Computed values

Calculations on a neutral B atom on In's site in H-covered, 2×2-reconstructed InP(001) surface (one H on each dimer, 1.39 nm² cell) with ωB97M-V//r2SCAN+rVV10 (remark: r2SCAN+rVV10 missed its lab check) yield a segregation energy from the tenth atomic layer to the second atomic layer (negative if favourable) of -0.13 eV, a segregation energy from the tenth atomic layer to the fourth atomic layer (negative if favourable) of -0.67 eV, a segregation energy from the tenth atomic layer to the sixth atomic layer (negative if favourable) of -0.03 eV and a segregation energy from the tenth atomic layer to the eighth atomic layer (negative if favourable) of -0.21 eV.